Simulation summary

When the 6-cation-layer rutile (P42/mnm) GeO2(110) slab in vacuum (2×1 cell, bare, doped with 2 Sc for Ge and 1 O vacancy per 36 Å² cell, dopants in the outermost cation layer) is calculated with one-shot HSE06 on r2SCAN+rVV10 orbitals and geometries (remark: not checked against measurements), the solution energy (taking up bixbyite Sc2O3 and giving off rutile GeO2) is 0.113 eV per Sc.